DFT results

[hybrid DFT (HSE06)] LaLuSe₃ [Pnma]: ΔH_f = -2.19 eV atom⁻¹
[SevenNet-l3i5 (machine-learned potential)] Sn₄SeS₃Te₄ [Cm] (remark: doubtful: it includes the strain energy of another functional's geometry): ΔH_f = -0.19 eV atom⁻¹